Relaxed structures from a DFT study of the gas-phase reaction WCl5 + cyclo[OSiH2OSiH2] → W(OSiH2OSiH2Cl)Cl4; second reactant: a molecular model of a siloxane ring of two Si, surface modeled: silica

They can include metastable forms and fragments. Learned potentials proposed many of the starting structures.

A free molecule (5 Cl, 4 H, 2 O, 2 Si and 1 W atoms, doublet), relaxed in ωB97X-D3(BJ):
14
pbc="F F F"
W -1.109 -0.501 1.351
Cl -0.863 -1.897 -0.545
Cl -1.114 0.895 3.179
Cl -3.322 -0.827 1.43
Cl -0.406 -2.259 2.612
O -0.988 0.91 0.179
Si -0.51 1.245 -1.376
H -1.419 0.579 -2.321
H -0.503 2.713 -1.518
O 1.023 0.697 -1.553
Si 2.094 -0.215 -0.754
H 3.43 0.403 -0.819
H 2.087 -1.628 -1.151
Cl 1.599 -0.116 1.285
